Q: What does PBEsol give for rhombohedral CdGaSbS (R3m) (remark: doubtful: it relaxed to a cell whose proportions differ from the given one's by over 8%)?
A: The theoretical E_gap is 0.06 eV.

Task: estimate the rSCAN result for cubic Ba2LuPO6 (Fm-3m).
Answer: theoretical E_gap 5.17 eV

Q: What does LDA give for Mo2Ni4Al3Ga3 (I4/mmm)?
A: The theoretical E_gap is 0.00 eV.

Q: What does DD-RSH-CAM give for rhombohedral Ca3Al2Te6 (R3) (under biaxial strain of -1% in the (0001) plane)?
A: The theoretical E_gap is 1.88 eV.

Q: What does r2SCAN give for trigonal Ge2Si (P3m1) (under biaxial strain of -2.25% in the (0001) plane)?
A: The theoretical E_gap is 0.52 eV.

Q: What does AM05 give for monoclinic Sn3SiGe4 (Cm) (uniaxial [001] strain of +3%)?
A: The theoretical E_gap is 0.00 eV.

Task: estimate the PBEsol result for ScInS2 (P63/mmc).
Answer: theoretical E_gap 0.28 eV

Task: estimate the HSE06 result for tetragonal Ag2CdI4 (I-42m).
Answer: theoretical E_gap 2.96 eV

Q: What does r2SCAN+rVV10 give for orthorhombic Y2Co2In (Immm) (in the Y2Ir2In lattice)?
A: The theoretical E_gap is 0.00 eV.

Q: What does GAM give for trigonal Al2PSb (P3m1) (at a pressure of 2 GPa)?
A: The theoretical E_gap is 0.42 eV.

Q: What does GW (G₀W₀@HSE06) give for KLi2F3 (Immm)?
A: The theoretical E_gap is 11.86 eV.

Q: What does HSE06 give for orthorhombic MgSnZn2O4 (Pmm2)?
A: The theoretical E_gap is 2.10 eV.

Task: estimate the AM05 result for orthorhombic Cr2Ni (Fmmm).
Answer: theoretical E_gap 0.00 eV

Q: What does r2SCAN give for tetragonal Ag2Ni2AsP (P4mm) (in the Rh2Ni2AsP lattice)?
A: The theoretical E_gap is 0.00 eV.

Q: What does HSE06 give for rhombohedral SrSnF6 (R-3) (in the BaSnF6 lattice) (remark: doubtful)?
A: The theoretical E_gap is 7.14 eV.

Task: estimate the MS-PBEl result for trigonal NaSrScF6 (P312).
Answer: theoretical E_gap 7.61 eV